When In2AlN3 (space group P-3m1, no. 164) is calculated with DFT-PBEsol, the elastic stiffness c33 is 422.9 GPa, the elastic stiffness c44 is 111.3 GPa, the Poisson's ratio (Hill) is 0.257, the aggregate compressional wave velocity VP is 6.945 km/s, the shear sound speed (polycrystalline) is 3.973 km/s and the elastic Debye temperature θD is 588.5 K.
When TiMoN (space group I41md, no. 109) is calculated with DFT-PBEsol, the elastic stiffness c33 is 160.9 GPa, the elastic stiffness c44 is 90.78 GPa, the orientationally averaged unscreened plasma frequency is 3.175 eV, the Drude plasma frequency for light polarized in the basal plane is 3.534 eV, the unscreened plasma frequency along c is 2.296 eV and the product of resistivity and electron mean free path, averaged over directions is 12.51 10⁻¹⁶ Ω m².